Calculated properties

Sr16Ni15IrO48 in Cm, monoclinic, (11-1) slab / r²SCAN / E_surf: 1.06 J/m^2
InAsS in P21/m, monoclinic / r2SCAN+rVV10 / volume per atom: 21.7 A^3/atom
Sr3Pt4In4 in Immm, orthorhombic, (121) slab / r²SCAN / E_vac − EF: 3.53 eV
Gd2Mo3O12 in Pba2, interstitial Al / r²SCAN / binding energy Eb of one inserted Al atom: 0.82 eV / voltage on addition of one Al atom: 0.27 V / excess volume of the cell with one added Al atom over the pristine cell: -8.9 Å^3 / change in the cell's net magnetic moment due to a single aluminum interstitial: 3 μB
Ag7CuCr8Hf8S32 in Fmm2, gap: HSE06, wavelength: 589, thickness: 500 / r²SCAN / computed Kane energy at the minimum direct band gap: 0.62 eV
ErMn2O5 in Pbam / r2SCAN+U / formation energy from the elements: -2.70 eV/atom
In3Te4 in R-3m / r2SCAN+rVV10 / area-averaged γ of the equilibrium crystal shape (ECS): 0.19 J/m^2 / Wulff shape flatness: 1.99 / elongation of the Wulff shape: 1 / E_form (5 nm NP): -0.283 eV/atom
FeTi15S32 in C2, monoclinic / r²SCAN / volume per atom: 19.7 A^3/atom